Calculated properties

formula  symmetry  theory  ¹²¹Sb isomer shift [mm/s]
Na3Co2SbO6  C2/m  r²SCAN+rVV10, calibrated  7.14
Fe-langasite Sr3Fe3SbSi2O14  -  r²SCAN+rVV10, calibrated  8.13
Co1 Li4 O6 Sb1  C2, #5  r²SCAN+rVV10, calibrated  7.45
Co1 O8 Sb1 Sr4  Cmmm, #65  r²SCAN+rVV10, calibrated  8.21